Simulation summary

crystal, case, method, remark, min. O-Hf bond distance [angstrom], maximum O–Hf bond length [angstrom], O–Al(ads) bond length [angstrom]
"hydroxylated monoclinic HfO2(-111), with 2.3 terminal OH and 2.3 bridging OH per nm²", "surface O atom (bonded to 2 Hf, and to Al of the adsorbate; 0.7 Å below the adsorbate-free surface's top heavy atom) beside the adsorbed product of the step O-H* + AlMe3 → O-AlMe2* + CH4, coverage 0.76 per nm²", r2SCAN+rVV10, the product may have lower forms, 2.04, 2.12, 1.77